r²SCAN run on RbCu2(CN)3·H2O in P2_1/c, no. 14 finished: r2SCAN band gap without spin-orbit coupling = 2.43 eV
r2SCAN+U run on V4O5F7 in P1, no. 1 finished: total magnetic moment per atom = 0.06 μB per atom